First-principles data

Formula; System; Method; Remark; Quadrupole coupling C_Q of ¹⁷O [MHz]
a-InGaZnO4 model prepared by cooling at 3 K/ps; "O atom (bonded to 2 In and 1 Ga; 3.69 Å from the defect) at an O vacancy holding one H (charge +1; as H on metal; the missing O was bonded to 1 Ga and 3 Zn; nearest metals Ga at 1.8 Å, Zn at 1.9 Å, Zn at 2.9 Å, Zn at 3.1 Å and Ga at 3.3 Å)"; LAK on r2SCAN geometries; "such values missed their lab check; a learned potential made the glass; includes a lasting rearrangement of the glass"; 5.17